Calculated properties

Si: silicon with 1 C, 1 P and 1 H added, and 1 Si removed, in charge state +2, structure 2e40f3 | PBEsol | E − E_initial: -1.96 eV